Relaxed structures from a DFT study of interstitial Cu at the Ga core of the Lomer edge dislocation in GaP (F-43m)

They can include metastable forms and reference structures, such as a clean host or a free molecule. Learned potentials proposed many of the starting structures, and made any amorphous part.

The defect in the dipole's cell (CuGa280P280, net moment 1 μB), relaxed in r2SCAN:
561
Lattice="19.1433 -19.3605 -1.9294 19.1434 19.3605 1.9258 0 0 15.4207" pbc="T T T"
Ga 19.156 -17.297 -0.001
P 21.174 -15.915 -0.001
P 17.367 -15.849 0
Ga 19.656 -11.755 0
Ga 23.489 -11.803 -0.005
Ga 15.907 -11.66 0.001
Ga 12.147 -11.501 0.002
P 25.493 -10.47 -0.008
P 21.596 -10.38 -0.003
P 17.816 -10.321 0.001
P 10.211 -10.244 0.004
P 14.076 -10.248 0.002
Ga 8.299 -6.403 0.006
Ga 12.122 -6.399 0.002
Ga 15.873 -6.295 0
Ga 19.604 -6.216 -0.002
Ga 23.467 -6.212 -0.005
Ga 27.388 -6.146 -0.008
Ga 31.312 -6.146 -0.009
P 10.209 -5.142 0.004
P 6.462 -5.014 0.009
P 13.955 -5.005 0
P 17.667 -4.836 -0.002
P 21.484 -4.83 -0.004
P 25.37 -4.779 -0.005
P 33.332 -4.78 -0.006
P 29.351 -4.687 -0.007
Ga 9 -1.175 0.005
Ga 11.423 -1.174 0.007
Ga 5.305 -0.788 0.014
Ga 15.112 -0.788 -0.004
Ga 1.446 -0.715 0.003
Ga 18.968 -0.713 -0.003
Ga 22.852 -0.669 -0.003
Ga 35.85 -0.669 -0.003
Ga 26.787 -0.581 -0.003
Ga 31.916 -0.582 -0.003
P 18.773 -18.644 1.926
Ga 17.586 -14.493 1.927
Ga 21.388 -14.546 1.925
P 23.4 -13.199 1.923
P 19.544 -13.123 1.927
P 15.835 -12.984 1.928
Ga 10.212 -8.954 1.932
Ga 14.068 -8.954 1.93
Ga 17.82 -8.98 1.929
Ga 21.605 -8.991 1.924
Ga 25.491 -9.039 1.922
P 8.279 -7.689 1.935
P 12.142 -7.685 1.932
P 15.941 -7.604 1.933
P 19.695 -7.585 1.925
P 23.541 -7.618 1.924
P 27.419 -7.583 1.921
Ga 10.21 -3.865 1.933
Ga 6.577 -3.704 1.935
Ga 13.843 -3.702 1.931
Ga 17.482 -3.479 1.924
Ga 21.306 -3.453 1.924
Ga 25.243 -3.376 1.923
Ga 33.458 -3.376 1.922
Ga 29.351 -3.245 1.921
P 8.451 -2.413 1.934
P 11.967 -2.414 1.937
P 4.909 -2.128 1.937
P 15.51 -2.125 1.923
P 19.302 -2.064 1.924
P 23.162 -2.035 1.924
P 35.541 -2.035 1.924
P 27.165 -1.93 1.923
P 31.538 -1.93 1.923
Ga 7.858 1.845 1.924
Ga 12.575 1.837 1.916
Ga 3.873 2.02 1.928
Ga 16.549 2.016 1.921
Ga 20.406 2.062 1.924
Ga 24.174 2.125 1.925
Ga 34.533 2.126 1.925
Ga 27.704 2.568 1.927
Ga 31.003 2.568 1.925
P 10.211 2.975 1.908
P 5.983 3.332 1.925
P 14.44 3.332 1.919
P 18.389 3.444 1.923
P 22.197 3.508 1.925
P 25.763 3.774 1.926
P 32.944 3.775 1.926
P 29.354 4.118 1.926
Ga 8.271 7.408 1.918
Ga 12.149 7.404 1.912
Ga 16.071 7.552 1.921
Ga 19.905 7.599 1.926
Ga 23.656 7.697 1.928
Ga 27.418 7.858 1.928
P 10.21 8.866 1.918
P 14.069 8.889 1.919
P 17.965 8.974 1.924
P 21.744 9.032 1.929
P 25.488 9.108 1.931
Ga 16.093 13.149 1.922
Ga 19.95 13.135 1.931
Ga 23.686 13.058 1.931
P 18.076 14.529 1.927
P 21.887 14.512 1.939
Ga 23.491 -11.8 3.849
Ga 27.389 -6.145 3.849
Ga 31.314 -6.145 3.848
P 33.334 -4.779 3.849
P 29.351 -4.685 3.85
Ga 9.01 -1.153 3.844
Ga 15.117 -0.786 3.846
P 13.013 0.52 3.843
P 16.917 0.67 3.848
Ga 10.214 4.447 3.828
Ga 6.147 4.726 3.843
Ga 14.279 4.717 3.844
P 8.251 5.958 3.846
P 12.175 5.96 3.842
P 16.165 6.158 3.848
Ga 10.209 10.314 3.847
Ga 14.075 10.328 3.843
P 16.023 11.745 3.849
P 12.143 11.778 3.849
Ga 19.151 -17.298 3.853
P 21.171 -15.915 3.854
P 17.365 -15.849 3.854
Ga 19.656 -11.755 3.853
Ga 15.907 -11.66 3.855
Ga 12.148 -11.503 3.856
P 25.499 -10.475 3.851
P 21.596 -10.38 3.852
P 17.817 -10.323 3.854
P 10.211 -10.246 3.857
P 14.076 -10.249 3.856
Ga 8.302 -6.401 3.864
Ga 12.123 -6.397 3.861
Ga 15.866 -6.287 3.864
Ga 19.604 -6.218 3.852
Ga 23.466 -6.211 3.851
P 10.211 -5.137 3.866
P 6.468 -5.006 3.869
P 13.946 -4.991 3.873
P 17.667 -4.837 3.851
P 21.483 -4.829 3.851
P 25.369 -4.778 3.851
Ga 11.43 -1.166 3.86
Ga 5.307 -0.781 3.855
Ga 1.447 -0.715 3.856
Ga 18.97 -0.713 3.851
Ga 22.853 -0.669 3.852
Ga 35.85 -0.669 3.851
Ga 26.787 -0.582 3.851
Ga 31.917 -0.582 3.851
P 7.416 0.525 3.853
P 3.504 0.669 3.855
P 20.79 0.716 3.851
P 24.664 0.798 3.852
P 34.043 0.8 3.852
P 28.235 1.291 3.854
P 30.472 1.291 3.852
Ga 18.177 4.811 3.85
Ga 21.979 4.863 3.853
Ga 25.665 5.094 3.854
Ga 33.043 5.095 3.853
Ga 29.355 5.363 3.854
P 20.021 6.233 3.852
P 23.729 6.373 3.854
P 27.424 6.575 3.855
P 31.285 6.577 3.854
Ga 17.956 10.363 3.85
Ga 21.74 10.373 3.856
Ga 25.497 10.402 3.858
P 23.619 11.747 3.86
P 19.864 11.767 3.854
Ga 18.253 15.906 3.853
Ga 22.077 15.879 3.858
P 20.259 17.295 3.855
P 18.759 -18.646 5.78
Ga 17.583 -14.493 5.782
Ga 21.384 -14.545 5.778
P 23.401 -13.197 5.777
P 19.541 -13.121 5.781
P 15.834 -12.984 5.782
Ga 10.211 -8.958 5.786
Ga 14.069 -8.958 5.784
Ga 17.824 -8.984 5.782
Ga 21.605 -8.991 5.78
Ga 25.491 -9.038 5.776
P 8.276 -7.696 5.786
P 12.142 -7.692 5.785
P 15.945 -7.611 5.785
P 19.695 -7.585 5.78
P 23.542 -7.618 5.778
P 27.419 -7.584 5.776
Ga 10.219 -3.864 5.797
Ga 6.581 -3.701 5.8
Ga 13.825 -3.673 5.803
Ga 17.484 -3.482 5.777
Ga 21.306 -3.453 5.778
Ga 25.244 -3.376 5.778
Ga 33.456 -3.377 5.777
Ga 29.35 -3.245 5.778
P 8.465 -2.399 5.78
P 11.939 -2.368 5.825
P 4.889 -2.151 5.764
P 15.517 -2.125 5.773
P 19.303 -2.065 5.778
P 23.163 -2.035 5.779
P 35.538 -2.036 5.777
P 27.166 -1.93 5.778
P 31.536 -1.93 5.778
Ga 12.609 1.831 5.769
Ga 7.845 1.875 5.75
Ga 3.863 2.014 5.779
Ga 16.563 2.014 5.776
Ga 20.413 2.061 5.779
Ga 24.177 2.124 5.78
Ga 34.532 2.126 5.78
Ga 27.705 2.568 5.781
Ga 31.004 2.568 5.78
P 10.226 2.971 5.764
P 5.97 3.34 5.775
P 14.458 3.337 5.773
P 18.398 3.446 5.778
P 22.201 3.509 5.78
P 25.765 3.774 5.781
P 32.944 3.775 5.781
P 29.355 4.118 5.781
Ga 8.28 7.399 5.78
Ga 12.166 7.422 5.76
Ga 16.08 7.557 5.772
Ga 19.909 7.599 5.778
Ga 23.658 7.696 5.782
Ga 27.419 7.857 5.782
P 10.214 8.866 5.775
P 14.081 8.9 5.769
P 17.971 8.978 5.777
P 21.746 9.032 5.781
P 25.489 9.107 5.783
Ga 16.094 13.148 5.778
Ga 19.951 13.134 5.78
Ga 23.691 13.062 5.789
P 18.077 14.529 5.78
P 21.89 14.512 5.778
Ga 19.122 -17.302 7.711
P 21.12 -15.905 7.71
P 17.346 -15.847 7.71
Ga 19.657 -11.757 7.709
Ga 23.493 -11.801 7.707
Ga 15.908 -11.661 7.71
Ga 12.148 -11.504 7.712
P 25.499 -10.475 7.703
P 21.597 -10.381 7.707
P 14.076 -10.251 7.711
P 17.818 -10.324 7.71
P 10.21 -10.247 7.713
Ga 8.296 -6.412 7.715
Ga 12.123 -6.404 7.714
Ga 15.873 -6.293 7.711
Ga 19.604 -6.217 7.708
Ga 23.466 -6.211 7.706
Ga 27.389 -6.145 7.704
Ga 31.313 -6.146 7.703
P 10.206 -5.15 7.715
P 6.457 -5.021 7.715
P 13.951 -5.004 7.714
P 17.667 -4.835 7.707
P 21.483 -4.829 7.707
P 25.369 -4.778 7.706
P 33.332 -4.78 7.704
P 29.351 -4.686 7.704
Ga 8.93 -1.224 7.74
Ga 5.194 -0.878 7.717
Ga 15.149 -0.794 7.699
Ga 1.423 -0.725 7.71
Ga 18.982 -0.715 7.706
Ga 22.858 -0.67 7.707
Ga 35.841 -0.673 7.706
Ga 26.79 -0.582 7.706
Ga 31.913 -0.583 7.706
P 7.313 0.5 7.661
P 13.078 0.532 7.704
P 3.477 0.666 7.709
P 16.941 0.67 7.704
P 20.801 0.715 7.706
P 24.669 0.797 7.707
P 34.036 0.798 7.706
P 28.235 1.292 7.709
P 30.471 1.292 7.707
Ga 10.297 4.458 7.668
Ga 6.151 4.732 7.685
Ga 14.31 4.723 7.697
Ga 18.19 4.812 7.705
Ga 21.985 4.863 7.708
Ga 25.668 5.094 7.709
Ga 33.042 5.095 7.708
Ga 29.355 5.363 7.709
P 8.277 5.935 7.709
P 12.214 5.983 7.684
P 16.184 6.168 7.7
P 20.03 6.237 7.706
P 23.733 6.374 7.709
P 27.425 6.576 7.71
P 31.284 6.577 7.709
Ga 10.211 10.313 7.703
Ga 14.074 10.324 7.703
Ga 17.955 10.363 7.706
Ga 21.735 10.368 7.709
Ga 25.494 10.397 7.711
P 16.022 11.743 7.706
P 23.614 11.741 7.71
P 12.144 11.777 7.705
P 19.864 11.769 7.708
Ga 18.247 15.903 7.708
Ga 22.058 15.858 7.705
P 20.253 17.291 7.707
Ga 11.439 -1.095 7.768
Cu 9.497 1.112 8.616
P 10.489 2.938 9.539
P 18.755 -18.647 9.64
Ga 17.581 -14.494 9.639
Ga 21.378 -14.545 9.642
P 23.391 -13.194 9.639
P 19.538 -13.121 9.639
P 15.832 -12.984 9.639
Ga 10.21 -8.958 9.641
Ga 14.069 -8.959 9.639
Ga 17.824 -8.984 9.637
Ga 21.605 -8.991 9.635
Ga 25.491 -9.039 9.631
P 8.275 -7.697 9.643
P 12.142 -7.693 9.641
P 15.945 -7.611 9.637
P 19.695 -7.585 9.635
P 23.542 -7.618 9.633
P 27.419 -7.584 9.63
Ga 10.208 -3.879 9.643
Ga 6.557 -3.732 9.648
Ga 13.838 -3.689 9.634
Ga 17.483 -3.48 9.636
Ga 21.306 -3.452 9.635
Ga 25.243 -3.376 9.634
Ga 33.454 -3.378 9.633
Ga 29.349 -3.245 9.632
P 11.946 -2.403 9.649
P 15.515 -2.123 9.635
P 19.304 -2.065 9.635
P 23.164 -2.035 9.635
P 35.534 -2.036 9.634
P 27.165 -1.93 9.634
P 31.534 -1.93 9.634
Ga 12.73 1.873 9.625
Ga 3.774 2.004 9.647
Ga 16.607 2.016 9.634
Ga 20.429 2.061 9.635
Ga 24.184 2.124 9.636
Ga 34.519 2.124 9.635
Ga 27.706 2.568 9.637
Ga 30.999 2.568 9.636
P 5.833 3.39 9.641
P 14.551 3.358 9.63
P 18.429 3.45 9.635
P 22.213 3.51 9.636
P 25.768 3.776 9.637
P 32.937 3.777 9.636
P 29.353 4.12 9.637
Ga 8.277 7.397 9.627
Ga 12.158 7.406 9.626
Ga 16.078 7.554 9.633
Ga 19.908 7.598 9.636
Ga 23.656 7.695 9.637
Ga 27.418 7.856 9.638
P 10.213 8.861 9.629
P 14.075 8.891 9.632
P 17.969 8.977 9.635
P 21.745 9.032 9.637
P 25.487 9.106 9.639
Ga 16.092 13.147 9.634
Ga 19.947 13.132 9.636
Ga 23.679 13.051 9.638
P 18.074 14.528 9.636
P 21.884 14.51 9.638
P 8.435 -2.438 9.663
P 4.878 -2.164 9.667
Ga 7.348 1.673 9.691
Ga 10.234 4.384 11.544
P 8.261 5.923 11.54
P 12.178 5.937 11.542
Ga 19.148 -17.298 11.566
P 21.166 -15.915 11.567
P 17.362 -15.849 11.566
Ga 19.655 -11.756 11.566
Ga 23.487 -11.799 11.566
Ga 15.906 -11.661 11.567
Ga 12.147 -11.502 11.567
P 25.498 -10.479 11.553
P 21.594 -10.378 11.564
P 17.817 -10.323 11.566
P 10.21 -10.246 11.569
P 14.075 -10.25 11.567
Ga 8.297 -6.41 11.572
Ga 12.123 -6.403 11.568
Ga 15.871 -6.293 11.563
Ga 19.604 -6.217 11.563
Ga 23.466 -6.211 11.561
Ga 27.388 -6.145 11.558
Ga 31.312 -6.146 11.558
P 10.207 -5.15 11.572
P 6.456 -5.024 11.579
P 13.951 -5.002 11.562
P 17.667 -4.836 11.563
P 21.483 -4.829 11.562
P 25.369 -4.778 11.561
P 33.331 -4.78 11.56
P 29.35 -4.685 11.56
Ga 8.992 -1.169 11.567
Ga 11.424 -1.148 11.569
Ga 5.23 -0.84 11.611
Ga 15.123 -0.787 11.565
Ga 1.421 -0.723 11.572
Ga 18.975 -0.714 11.564
Ga 22.856 -0.67 11.563
Ga 35.839 -0.672 11.563
Ga 26.788 -0.582 11.562
Ga 31.912 -0.583 11.562
P 7.318 0.445 11.645
P 13.034 0.519 11.551
P 3.469 0.658 11.578
P 16.928 0.667 11.563
P 20.796 0.714 11.564
P 24.667 0.797 11.564
P 34.034 0.799 11.564
P 28.234 1.292 11.565
P 30.47 1.292 11.563
Ga 6.133 4.732 11.592
Ga 14.3 4.717 11.562
Ga 18.185 4.811 11.563
Ga 21.982 4.864 11.564
Ga 25.666 5.094 11.565
Ga 33.041 5.095 11.565
Ga 29.354 5.363 11.565
P 16.176 6.164 11.565
P 20.026 6.236 11.565
P 23.731 6.375 11.566
P 27.424 6.576 11.566
P 31.283 6.577 11.566
Ga 10.21 10.311 11.557
Ga 14.073 10.323 11.56
Ga 17.954 10.363 11.563
Ga 21.734 10.369 11.566
Ga 25.492 10.397 11.567
P 16.02 11.742 11.562
P 23.613 11.741 11.567
P 12.142 11.776 11.559
P 19.863 11.768 11.566
Ga 18.242 15.901 11.565
Ga 22.048 15.852 11.572
P 20.246 17.289 11.567
P 18.772 -18.645 13.493
Ga 17.585 -14.493 13.493
Ga 21.386 -14.545 13.494
P 23.399 -13.2 13.49
P 19.542 -13.122 13.493
P 15.834 -12.984 13.494
Ga 10.211 -8.956 13.497
Ga 14.069 -8.957 13.495
Ga 17.823 -8.983 13.492
Ga 21.604 -8.99 13.491
Ga 25.492 -9.041 13.483
P 8.276 -7.695 13.5
P 12.142 -7.69 13.496
P 15.944 -7.609 13.492
P 19.694 -7.584 13.491
P 23.542 -7.619 13.487
P 27.418 -7.585 13.484
Ga 10.209 -3.864 13.495
Ga 6.574 -3.709 13.502
Ga 13.839 -3.695 13.491
Ga 17.482 -3.48 13.491
Ga 21.306 -3.453 13.49
Ga 25.243 -3.376 13.489
Ga 33.455 -3.377 13.488
Ga 29.349 -3.245 13.488
P 8.448 -2.414 13.495
P 11.96 -2.404 13.491
P 4.882 -2.157 13.53
P 15.512 -2.125 13.491
P 19.303 -2.065 13.491
P 23.163 -2.035 13.491
P 35.535 -2.036 13.491
P 27.165 -1.93 13.489
P 31.535 -1.93 13.49
Ga 7.832 1.844 13.516
Ga 12.592 1.821 13.484
Ga 3.857 2.013 13.501
Ga 16.555 2.013 13.488
Ga 20.409 2.061 13.491
Ga 24.175 2.125 13.491
Ga 34.53 2.126 13.491
Ga 27.703 2.568 13.493
Ga 31.002 2.568 13.491
P 10.206 2.947 13.478
P 5.967 3.33 13.498
P 14.446 3.329 13.487
P 18.393 3.444 13.49
P 22.199 3.509 13.492
P 25.763 3.775 13.493
P 32.942 3.776 13.492
P 29.353 4.118 13.492
Ga 8.277 7.39 13.476
Ga 12.149 7.394 13.474
Ga 16.076 7.555 13.491
Ga 19.906 7.599 13.492
Ga 23.655 7.696 13.494
Ga 27.417 7.857 13.494
P 10.211 8.858 13.479
P 14.068 8.885 13.483
P 17.968 8.978 13.492
P 21.744 9.033 13.494
P 25.486 9.107 13.495
Ga 16.09 13.147 13.49
Ga 19.946 13.131 13.496
Ga 23.679 13.051 13.498
P 18.073 14.528 13.493
P 21.882 14.508 13.503
P 7.414 0.514 15.431
P 13.006 0.515 15.416
P 3.503 0.667 15.426
P 16.913 0.669 15.417
P 20.788 0.716 15.418
P 24.663 0.797 15.418
P 34.042 0.799 15.418
P 28.235 1.291 15.42
P 30.471 1.291 15.418
Ga 10.208 4.441 15.4
Ga 6.144 4.721 15.423
Ga 14.276 4.713 15.412
Ga 18.175 4.811 15.417
Ga 21.977 4.864 15.419
Ga 25.665 5.095 15.42
Ga 33.042 5.096 15.42
Ga 29.354 5.364 15.42
P 8.248 5.955 15.411
P 12.17 5.953 15.405
P 16.162 6.156 15.415
P 20.02 6.234 15.419
P 23.728 6.374 15.421
P 27.423 6.576 15.422
P 31.284 6.578 15.421
Ga 10.208 10.31 15.41
Ga 14.07 10.319 15.412
Ga 17.954 10.364 15.42
Ga 21.734 10.369 15.423
Ga 25.494 10.398 15.424
P 16.018 11.741 15.416
P 23.613 11.741 15.426
P 12.141 11.775 15.413
P 19.863 11.768 15.424
Ga 18.245 15.904 15.421
Ga 22.057 15.86 15.434
P 20.249 17.29 15.425
